Calculated properties

ScHfAsP (R3m)
functional: r²SCAN+rVV10
shear modulus G: 78 GPa
modulus of elasticity: 192 GPa